Simulation summary

Cs2PdI6 (Fm-3m) (+2% uniaxial strain along [110]) was studied in MACE-MPA-0 (machine-learned potential) (remark: without LO-TO splitting), where its top optical phonon equals 183 cm-1.
Within r2SCAN meta-GGA, Nb2C (diniobium carbide) (#164) ((0001)-plane biaxial strain: -1%) (remark: without LO-TO splitting) is found to have a top optical phonon of 628 cm-1.
Al5As5B2P2 (#160) was studied in PET-MAD-S 1.6 (machine-learned potential) (remark: without LO-TO splitting), where its top optical phonon equals 623 cm-1.
O6ReW (#123) was studied in PET-OMat-S (machine-learned potential) (remark: without LO-TO splitting), where its top optical phonon equals 886 cm-1.
CdCl4Ni (#12) (-1.2% [010] uniaxial strain) was studied in rVV10 (remark: without LO-TO splitting), where its top optical phonon equals 243 cm-1.
Within SevenNet-l3i5 (machine-learned potential), BrMg2P (#156) ((0001)-plane biaxial strain: -3.6%) (remark: without LO-TO splitting) is found to have a top optical phonon of 320 cm-1.
Al2O6ScY (#44) was studied in MACE-MPA-0 (machine-learned potential) (remark: without LO-TO splitting), where its top optical phonon equals 739 cm-1.
Within PBE+D3(BJ), Cd2HgS2Se (#156) ((0001)-plane biaxial strain: +1.6%) (remark: without LO-TO splitting) is found to have a top optical phonon of 280 cm-1.